DFT results

crystal & space group & system & theory & remark & result \\
\hline
ordered Ba$_{0.5}$Sr$_{0.5}$Al(110) surface & Cmcm, No. 63 & 8.8 Å thick film & DFT-r2SCAN & - & electronic density of states near the Fermi level (within about 0.2 eV) 1.081 states/eV per atom \\
MnRhP(010) surface & Pnma, No. 62 & 5.4 Å thick film & DFT-PBEsol & - & electronic density of states near the Fermi level (within about 0.2 eV) 0.518 states/eV per atom; spin polarisation near the Fermi level -13.74 %; largest atomic spin magnetic moment 3.292 Bohr magnetons \\
AgS2 & Pa-3 & (001) surface, 9.2 Å film & vdW-DF-cx & - & electronic density of states near the Fermi level (within about 0.2 eV) 0.589 states/eV per atom \\
RhPtCu$_{4}$(101) surface & P4/mmm, No. 123 & 10.5 Å thick film & WC & - & electronic density of states near the Fermi level (within about 0.2 eV) 0.799 states/eV per atom \\
V$_{3}$Mo(001) surface & Cmcm, No. 63 & 8.6 Å thick film & DFT-r2SCAN & - & electronic density of states near the Fermi level (within about 0.2 eV) 1.142 states/eV per atom \\
Hf$_{2}$TaS$_{5}$Te & Cm, No. 8 & two-dimensional crystal, 2 ML & HSEsol & - & electronic density of states near the Fermi level (within about 0.2 eV) 0.271 states/eV per atom \\
V2O3 & C2/m & - & HISS & - & electronic density of states near the Fermi level (within about 0.2 eV) 0.167 states/eV per atom \\
NiAgIn$_{2}$ & Imm2, No. 44 & - & r2SCAN+rVV10 & - & electronic density of states near the Fermi level (within about 0.2 eV) 0.413 states/eV per atom; average band velocity magnitude at E$_{F}$ 7.700 10⁵ m/s \\
Ag4CuAl3 & P2/m & (110) surface, 4.9 Å film & DFT-HSE06 & - & electronic density of states near the Fermi level (within about 0.2 eV) 0.273 states/eV per atom \\
Sc$_{3}$Ag$_{2}$Ga$_{4}$(010) surface & C2/m, No. 12 & 8.8 Å thick film & DFT-r2SCAN & - & electronic density of states near the Fermi level (within about 0.2 eV) 0.477 states/eV per atom \\
LaScSe$_{2}$(11-20) surface & R-3m, No. 166 & 4.0 Å thick film & DFT-PBEsol & doubtful & electronic density of states near the Fermi level (within about 0.2 eV) 1.021 states/eV per atom \\
rock-salt GaTe & Fm-3m & (110) surface, 4.1 Å film & TASK & - & electronic density of states near the Fermi level (within about 0.2 eV) 0.296 states/eV per atom \\